crystal, system, theory, remark, distance between the attacked Y and the leaving O [Å], distance between the attacked Y and the F of the molecule [Å], F(molecule)–H(transferred) distance [Å], internuclear distance r from the migrating H to the leaving-group O [Å]
amorphous Y2Si2O7, "reaction Y-O + HF → Y-F + H-O of one molecule with one Y-O bond, at one 2.41 Å bond picked for a low transition state, with the attacked Y bonded to 8 O, and the leaving O to 1 Si and 3 Y at angles of 96°, 101° and 151° to the bond, in the product", r²SCAN+rVV10, a learned potential made the glass; other bonds change too; the molecule falls apart with no barrier; the attacked bond doesn't fully break, 2.45, 2.18, 2.50, 1.00